Simulation summary

Formula  Space group  Theory  Calculated widest gap near the Fermi level [eV]  Calculated gap between filled and empty levels [eV]
BaAg$_2$SiSe$_2$Te$_2$  C2, no. 5  optB86b-vdW  0.391  0.391